DFT results

Ga4TeSe3 [P3m1], +1.2% uniaxial strain along [11-20]
functional: PBE+D3(BJ)
remark: without LO-TO splitting
highest Γ-point phonon frequency: 300 cm^-1